DFT results

Formula & Symmetry & System & Functional & Result \\
\hline
Cd$_{2}$Zn$_{2}$S$_{3}$Te(11$\bar{2}$0) surface & R3m & 6.1 Å film & DFT (r2SCAN) & ⟨d$_{NN}$⟩ 2.405 angstrom; z$_{max}$ − z$_{min}$ of the slab's atomic positions 5.224 angstrom; shortest interatomic distance 2.254 angstrom \\
α-FeSi$_{2}$(001) surface & - & 20.4 Å film & DFT (r2SCAN) & ⟨d$_{NN}$⟩ 2.352 angstrom; z$_{max}$ − z$_{min}$ of the slab's atomic positions 18.39 angstrom; shortest interatomic distance 2.299 angstrom \\
W$_{4}$Mo$_{3}$(110) surface & C2/m & 8.6 Å film & DFT (r2SCAN) & ⟨d$_{NN}$⟩ 2.614 angstrom; z$_{max}$ − z$_{min}$ of the slab's atomic positions 7.649 angstrom; shortest interatomic distance 2.503 angstrom \\
TaCrAlC & - & (10-10) film, about 8 Å thick (on the ordered crystal's own axes), with Zr for the outermost Al & DFT (PBEsol) & ⟨d$_{NN}$⟩ 2.143 angstrom; out-of-plane distance between the outermost atoms 6.667 angstrom; distance from a substituted site to the nearest host atom in the film 2.456 angstrom \\
Pb$_{7}$S$_{3}$Se$_{4}$(100) surface & C2/m & 8.6 Å film & hybrid DFT (HSE06) & ⟨d$_{NN}$⟩ 2.798 angstrom; z$_{max}$ − z$_{min}$ of the slab's atomic positions 7.116 angstrom; shortest interatomic distance 2.754 angstrom \\
Rh2S3 & Pbcn & (010) surface, 6.0 Å film & DFT (r2SCAN) & ⟨d$_{NN}$⟩ 2.286 angstrom; z$_{max}$ − z$_{min}$ of the slab's atomic positions 5.269 angstrom; shortest interatomic distance 2.238 angstrom \\
VIr$_{8}$ & - & slab cut parallel to the (110) plane, about 11 Å thick ({100} on the underlying cubic axes), with Cu for the outermost Ir & DFT (PBEsol) & ⟨d$_{NN}$⟩ 2.543 angstrom; out-of-plane distance between the outermost atoms 9.107 angstrom; distance from a substituted site to the nearest host atom in the film 2.540 angstrom \\
Ti$_{6}$C$_{5}$(110) surface & C2/m & 13.1 Å film & DFT (r2SCAN) & ⟨d$_{NN}$⟩ 2.044 angstrom; z$_{max}$ − z$_{min}$ of the slab's atomic positions 12.19 angstrom; shortest interatomic distance 1.953 angstrom \\
NaLi$_{2}$LaP$_{2}$(11$\bar{2}$0) surface & P$\bar{3}$m1 & 10.7 Å film & hybrid DFT (HSE06) & ⟨d$_{NN}$⟩ 2.620 angstrom; z$_{max}$ − z$_{min}$ of the slab's atomic positions 8.982 angstrom; shortest interatomic distance 2.449 angstrom \\
W$_{3}$GaAl$_{3}$Ge$_{2}$(001) surface & C2 & 20.0 Å film & DFT (r2SCAN) & ⟨d$_{NN}$⟩ 2.604 angstrom; z$_{max}$ − z$_{min}$ of the slab's atomic positions 18.33 angstrom; shortest interatomic distance 2.573 angstrom \\
Ag$_{2}$S(001) surface & P2$_{1}$2$_{1}$2$_{1}$ & 3.5 Å film & DFT (r2SCAN) & ⟨d$_{NN}$⟩ 2.447 angstrom; z$_{max}$ − z$_{min}$ of the slab's atomic positions 2.254 angstrom; shortest interatomic distance 2.425 angstrom \\
BaRu$_{2}$Ge$_{2}$(010) surface & Fddd & 13.1 Å film & DFT (r2SCAN) & ⟨d$_{NN}$⟩ 2.583 angstrom; z$_{max}$ − z$_{min}$ of the slab's atomic positions 11.76 angstrom; shortest interatomic distance 2.348 angstrom \\